First-principles data

Within transition-state theory on HSE06-D3(BJ)//r²SCAN+rVV10, isopropoxodimethylaluminium adsorbed on a full inhibitor layer of acetic acid (bound by AcOH + OH* → C2H3O2* + H2O; 3.4 per nm²), less one molecule per cell, on amorphous SiO2 with 4.1 OH per nm² (1.45 nm² cell) (remark: not checked against measurements; one patch of a glass that a learned potential made; the slab has a lower form; with estimated vibrations) is found to have a molecular desorption activation energy from the local Arrhenius slope at 250 °C of 1.34 eV, a log10 of the first-order rate constant for molecular desorption in s⁻¹ at 150 °C of 4.3, a log10 of the first-order rate constant for molecular desorption in s⁻¹ at 250 °C of 7.3 and a log10 of the first-order rate constant for molecular desorption in s⁻¹ at 350 °C of 9.4.